Computed values

* AgAuO2 [P21/m]: rev-vdW-DF2 mean distance from Ag to its 2 nearest neighbours 2.067 Å
* AgAu5O4 [C2/m]: DFT (r2SCAN) mean distance from Ag to its 2 nearest neighbours 2.093 Å, mean distance from Au to its 2 nearest neighbours 2.018 Å